- GaSn11 [Cm], -1.6% biaxial strain in the (001) plane: DFT (PBEsol) volume 25.7 Å³ per atom
- ZrSi5N8 [#6]: DFT (PBE) hole mass (harmonic mean over directions) 1.218 m_e